DFT results

Calculations on La-site Bi (Bi(La)) in cubic lanthanum(III) oxide (Wyckoff 8a site, 6-fold coordinated by O, mean neighbour distance 2.45 Å) with HSE06 yield a distance from the Bi atom to its nearest neighbour, O (charge +2) of 2.15 Å, a displacement of the Bi atom from the lattice site (charge +2) of 0.00 Å, a distance from the Bi atom to its nearest neighbour, O (charge 0) of 2.40 Å, a displacement of the Bi atom from the lattice site (charge 0) of 0.01 Å, a distance from the Bi atom to its nearest neighbour, O (charge -2) of 2.36 Å and a displacement of the Bi atom from the lattice site (charge -2) of 0.86 Å.